compound	case	functional	remark	result
a rearranged form of amorphous SiO2 with free OH, after adsorbing 4.1 HCl per nm²	1.45 nm² cell	r2SCAN+rVV10	a rebuilt layer, which a real surface needn't reach; one patch of a glass that a learned potential made	broken backbonds per supercell 8
B diffusion along a Σ9 symmetric tilt grain boundary in bcc W with (221) boundary plane and [1-10] tilt axis	-	RPBE	the same calculation in r2SCAN missed its lab check	relative energy of substitutional B, referenced to the most stable B state there 0.00 eV; interstitial B energy relative to the most stable B site there 0.13 eV
reaction of the SiGe model cluster SiH(GeH3)(OH)-GeH3 with HF2⁻ and NH4⁺ in water that breaks the Si–Ge bond	3 further explicit waters, etchant at 1 mol/L, its parts already together, associative path	LC-ωPBE-D3(BJ)/SMD//B3LYP-D4	this method missed its lab check	ΔG of the product complex vs. separated reactants (25 °C) -77.4 kJ mol⁻¹
initially bare Ge(100), with buckled dimers (p(2×2)), then modified (added Br: 1.6 per nm²)	recoil ejection of Br from the surface, kick along the outward normal to the Br atom, which has 1 Br-Ge bond to the surface and is outermost, 1.28 nm² cell at 0 K	r2SCAN+rVV10 on r2SCAN geometries	the same calculation in r2SCAN missed its lab check on differences between elements' cohesive energies	energy required to fully detach neutral Br without re-optimisation of any atomic positions 3.41 eV
third intermediate in the aqueous cleavage of the Si-N bond of Si(OSiH3)(NH2)2-NHSiH3 (a cluster model of silicon oxynitride) by water (helped by NH3)	3 further explicit waters, etchant at 1 mol/L, associative path; at this point: adduct	ωB97M-V/SMD//B3LYP-D4	-	Wiberg bond index (WBI) for the Si-N bond to the departing group 0.75; charge of the central Si in Knizia's intrinsic atomic orbital scheme 1.75 e; leaving-nitrogen IAO charge -1.18 e
corundum (alumina)	substitutional gold impurity at the aluminum site, charge +1, spin 1/2, about C1 symmetry, nucleus: O with 3 Al at 1.82 to 1.95 Å and 1 Au at 2.10 Å, 2.1 Å from the atom with the most spin	r2SCAN on HSE06 geometries	-	¹⁷O NQCC -3.97 MHz; N↑ − N↓ in the atom's Voronoi cell 0.210 electrons
second transition state in the aqueous oxidation of the Ga-As bond of Ga(OH)2(H2O)-AsH2 (a cluster model of GaAs) by HO2⁻	3 further explicit waters, etchant at 1 mol/L, multistep oxidation; at this point: H transfer	ωB97M-V/SMD//B3LYP-D4	-	Wiberg bond index (WBI) for the Ga-As bond to the departing group 0.56; charge of the central Ga in Knizia's intrinsic atomic orbital scheme 1.18 e; leaving-arsenic IAO charge 0.79 e
gas-phase silylation Ni(tmeda)Cl2 + SiH4 → Ni(tmeda)(SiH3)Cl + HCl	tmeda: tetramethylethylenediamine	transition-state theory with Eckart tunneling on ωB97M-V//ωB97X-D3(BJ)	not checked against measurements; needs a change of spin, so may be far slower	triplet-channel log_10(reaction probability per collision) at 100 °C and p → ∞ -26.1; triplet-channel log_10(reaction probability per collision) at 200 °C and p → ∞ -21.4; triplet-channel log_10(reaction probability per collision) at 300 °C and p → ∞ -18.4; triplet-channel log_10(reaction probability per collision) at 400 °C and p → ∞ -16.2